Computed values

HPC-Bi2O3, compare: structure by LDA against the same structure relaxed again -> ΔE (LDA) relative to the lower-lying structure reported for this attempt 29 meV atom⁻¹